carbon (C) [#227], substitutional aluminum dopant adjacent to a substitutional nitrogen dopant, charge -1, spin 1/2, about Cs symmetry, nucleus: C with 4 C at 1.53 to 1.55 Å, 2.36 Å from the atom with the most spin
functional: HSE06 hybrid DFT
principal ¹³C hyperfine coupling constant of smallest magnitude: 18.4 MHz
principal ¹³C hyperfine coupling constant of intermediate magnitude: 19.0 MHz
principal ¹³C hyperfine coupling constant of largest magnitude: 23.4 MHz
core spin-polarisation contribution to the ¹³C Fermi contact term: -0.85 MHz

4H-silicon carbide [#186], substitutional beryllium on the silicon site adjacent to substitutional nitrogen on the carbon site, 4H polytype, charge 0, spin 1/2, on the hexagonal site of C and the hexagonal site of Si, about Cs symmetry, nucleus: C with 4 Si at 1.88 to 1.89 Å, 2.98 Å from the atom with the most spin
functional: HSE06 hybrid DFT
principal ¹³C hyperfine coupling constant of smallest magnitude: 4.15 MHz
principal ¹³C hyperfine coupling constant of intermediate magnitude: 4.46 MHz
principal ¹³C hyperfine coupling constant of largest magnitude: 16.9 MHz
core spin-polarisation contribution to the ¹³C Fermi contact term: -4.47 MHz

β-Si3N4 [P63/m], C on Si's site next to Hf on Si's site, charge +1, spin 1/2, about C1 symmetry, nucleus: C with 3 N at 1.34 to 1.39 Å, part of the defect, 2.67 Å from the atom with the most spin
functional: HSE06 hybrid DFT
principal ¹³C hyperfine coupling constant of smallest magnitude: -0.61 MHz
principal ¹³C hyperfine coupling constant of intermediate magnitude: -0.78 MHz
principal ¹³C hyperfine coupling constant of largest magnitude: 1.61 MHz
core spin-polarisation contribution to the ¹³C Fermi contact term: -0.06 MHz